Crystal  Symmetry  Functional  Result
CaMgSn  Pnma  r²SCAN  u_rms(Sn) along a at 298 K 0.097 angstrom; rms vibrational amplitude of Sn in the b direction at 298 K 0.088 angstrom; rms vibrational amplitude of tin in the c direction at 298 K 0.097 angstrom
Se3Ta  P21/m, #11  r2SCAN+rVV10  u_rms(Ta) along a at 298 K 0.078 angstrom; rms vibrational amplitude of Ta in the b direction at 298 K 0.073 angstrom; rms vibrational amplitude of tantalum in the c direction at 298 K 0.077 angstrom; u_rms(Se) along a at 298 K 0.087 angstrom; rms vibrational amplitude of Se in the b direction at 298 K 0.081 angstrom; rms vibrational amplitude of selenium in the c direction at 298 K 0.087 angstrom
CdCrF6  R-3, #148  r2SCAN+U  rms vibrational amplitude of cadmium in the c direction at 298 K 0.125 angstrom; rms vibrational amplitude of cadmium in a direction perpendicular to c at 298 K 0.153 angstrom; rms vibrational amplitude of chromium in the c direction at 298 K 0.105 angstrom; rms vibrational amplitude of chromium in a direction perpendicular to c at 298 K 0.135 angstrom; rms vibrational amplitude of fluorine in the c direction at 298 K 0.153 angstrom; rms vibrational amplitude of fluorine in a direction perpendicular to c at 298 K 0.166 angstrom
AgF6MgRh  P-31c, #163  r²SCAN  rms vibrational amplitude of fluorine in the c direction at 298 K 0.145 angstrom; rms vibrational amplitude of fluorine in a direction perpendicular to c at 298 K 0.123 angstrom